Calculated properties

1. am-HfO2 with a surface OH concentration of 6.7 per nm², surface Hf atom (bonded to 6 O, and to N of the adsorbate; 3.1 Å below the adsorbate-free surface's top heavy atom; one of 2 alike) beside intact adsorbed NH, adsorbate coverage of 0.84 per nm²: PBEsol ΔSCF on r2SCAN+rVV10 geometries (remark: its lab check passed, but had no case like this; one small patch, and a learned potential made the glass; a bond of the surface opens; less sure for a transition metal in a compound) core-level Hf 4f7/2 binding-energy shift (relative to the substrate's own line) 0.03 eV